* NH2/OH/NH-terminated amorphous Si2N2O (1.7, 3.4 and 3.4 groups/nm², respectively), reaction O-H* + Mo(PhEt)2 → O-Mo(PhEt)(PhEt·H)* (Mo(PhEt)2 = bis(ethylbenzene)molybdenum), 1.18 nm² surface unit cell, gas-phase pressure of 10 Pa: transition-state theory on ωB97M-V//r2SCAN+rVV10 (remark: r2SCAN+rVV10 missed its lab check on sticking probabilities; a higher saddle may lie on the way; a lower path may exist; an unconfirmed saddle; from a constrained structure, not a true saddle; its edge-sharing tetrahedra may be unusually reactive; one patch of a glass that a learned potential made; the product can fall back, so it assumes a further step that takes 1 s; the slab has a lower form) log10 of the net rate per site in s⁻¹ at 150 °C, for this reaction in the absence of competing ones -14.1, log10 of the net rate per site in s⁻¹ at 250 °C, for this reaction in the absence of competing ones -14.3, log10 of the net rate per site in s⁻¹ at 350 °C, for this reaction in the absence of competing ones -14.4, log10 of the net rate per site in s⁻¹ at 450 °C, for this reaction in the absence of competing ones -14.4
* hydrogen-terminated silicon (110) surface with one H atom on each topmost Si, reaction Si-H* + Ru(tmm)(CO)3 → Si-Ru(CO)3(tmm·H)* (Ru(tmm)(CO)3 = tricarbonyl(trimethylenemethane)ruthenium), 1.25 nm² surface unit cell, gas-phase pressure of 10 Pa: transition-state theory on r2SCAN+rVV10 (remark: this method missed its lab check on sticking probabilities; from a constrained structure, not a true saddle; the product can fall back, so it assumes a further step that takes 1 s; with estimated vibrations) log10 of the net rate per site in s⁻¹ at 150 °C, for this reaction in the absence of competing ones -15.8, log10 of the net rate per site in s⁻¹ at 250 °C, for this reaction in the absence of competing ones -15.2, log10 of the net rate per site in s⁻¹ at 350 °C, for this reaction in the absence of competing ones -14.8, log10 of the net rate per site in s⁻¹ at 450 °C, for this reaction in the absence of competing ones -14.5
* amorphous HfO2 with 6.7 OH/nm², reaction O-H* + HfCl4 → O-HfCl3* + HCl at a full inhibitor layer of 1,2,4-triazole (bound by triazole + OH* → C2H2N3* + H2O; 4.2 per nm²), 1.19 nm² surface unit cell, gas-phase pressure of 10 Pa: transition-state theory on r2SCAN+rVV10 (remark: not checked against measurements; from a constrained structure, not a true saddle; one patch of a glass that a learned potential made; with estimated vibrations) log10 of the net rate per site in s⁻¹ at 150 °C, for this reaction in the absence of competing ones -19.5, log10 of the net rate per site in s⁻¹ at 250 °C, for this reaction in the absence of competing ones -14.1, log10 of the net rate per site in s⁻¹ at 350 °C, for this reaction in the absence of competing ones -12.0
* amorphous Si3N4 with 4.3 NH2 and 4.3 NH per nm², carrying the product of N-H* + MoO2(acac)2 → N-MoO2(acac)* + Hacac, reaction MoO2(acac)* + H2 → MoHO(OH)(acac)*, 2.33 nm² cell, gas at 10 Pa: transition-state theory on r2SCAN+rVV10 (remark: not checked against measurements; its edge-sharing tetrahedra may be unusually reactive; one patch of a glass that a learned potential made; the precursor's own reaction is doubtful; the product can fall back, so it assumes a further step that takes 1 s; the reference surface relaxed to a lower form; the slab has a lower form; with estimated vibrations) log10 of the net rate per site in s⁻¹ at 150 °C, for this reaction in the absence of competing ones -17.9, log10 of the net rate per site in s⁻¹ at 250 °C, for this reaction in the absence of competing ones -16.7, log10 of the net rate per site in s⁻¹ at 350 °C, for this reaction in the absence of competing ones -15.8, log10 of the net rate per site in s⁻¹ at 450 °C, for this reaction in the absence of competing ones -15.2
* bare W(110), reaction Ru(EtCp)2 → Ru(EtCp)* + EtCp* (Ru(EtCp)2 = bis(ethylcyclopentadienyl)ruthenium) at a full inhibitor layer of butanethiol (bound by BuSH → C4H9S* + ½ H2; 6.1 per nm²), 1.48 nm² cell, gas at 10 Pa: transition-state theory on r2SCAN+rVV10 (remark: not checked against measurements; from a constrained structure, not a true saddle; the final products' energy is unknown; the inhibitors move aside, over an unknown barrier; with estimated vibrations) log10 of the net rate per site in s⁻¹ at 150 °C, for this reaction in the absence of competing ones -118.0, log10 of the net rate per site in s⁻¹ at 250 °C, for this reaction in the absence of competing ones -95.8, log10 of the net rate per site in s⁻¹ at 350 °C, for this reaction in the absence of competing ones -80.7
* clean (100) surface of TiN, reaction [C2H5S]* + Ru(EtCp)2 → EtCp* + [C2H5S]Ru(EtCp) (Ru(EtCp)2 = bis(ethylcyclopentadienyl)ruthenium) at a full inhibitor layer of diethyl sulfide (bound by Et2S → C2H5S* + C2H5*; 2.2 per nm²), less one molecule per cell,, 1.78 nm² surface unit cell, gas-phase pressure of 10 Pa: transition-state theory on rev-vdW-DF2//r2SCAN+rVV10 (remark: not checked against measurements; its electronic state is in doubt; no saddle was found; the products lie above the transition state; with estimated vibrations) log10 of the net rate per site in s⁻¹ at 150 °C, for this reaction in the absence of competing ones -25.0, log10 of the net rate per site in s⁻¹ at 250 °C, for this reaction in the absence of competing ones -19.6, log10 of the net rate per site in s⁻¹ at 350 °C, for this reaction in the absence of competing ones -15.9
* bare molybdenum(110), reaction Ru(tmm)(CO)3 → Ru(tmm)(CO)3* (between the inhibitors; Ru(tmm)(CO)3 = tricarbonyl(trimethylenemethane)ruthenium) at a full inhibitor layer of ethanol (bound by EtOH → C2H5O* + ½ H2; 5.9 per nm²), less one molecule per cell,, 1.54 nm² surface unit cell, gas-phase pressure of 10 Pa: transition-state theory on r2SCAN+rVV10 (remark: not checked against measurements; a lower path may exist; from a constrained structure, not a true saddle; the inhibitors move aside, over an unknown barrier; the reference layer relaxed to a lower form; the top may be a constrained point on the way into the layer; with estimated vibrations) log10 of the net rate per site in s⁻¹ at 150 °C, for this reaction in the absence of competing ones -11.8, log10 of the net rate per site in s⁻¹ at 250 °C, for this reaction in the absence of competing ones -10.0, log10 of the net rate per site in s⁻¹ at 350 °C, for this reaction in the absence of competing ones -8.8
* clean WC(0001) (W-terminated), reaction MoO2Cl2 → MoO2Cl* + Cl*, 0.88 nm² surface unit cell, gas-phase pressure of 10 Pa: transition-state theory on r2SCAN+rVV10 (remark: this method missed its lab check on sticking probabilities; a bond of the adsorbed molecule is much longer than in the gas; a lower, reacted state exists; a structure isn't fully relaxed; an upper limit; no saddle was found) log10 of the net rate per site in s⁻¹ at 150 °C, for this reaction in the absence of competing ones 4.3, log10 of the net rate per site in s⁻¹ at 250 °C, for this reaction in the absence of competing ones 4.2, log10 of the net rate per site in s⁻¹ at 350 °C, for this reaction in the absence of competing ones 4.2, log10 of the net rate per site in s⁻¹ at 450 °C, for this reaction in the absence of competing ones 4.1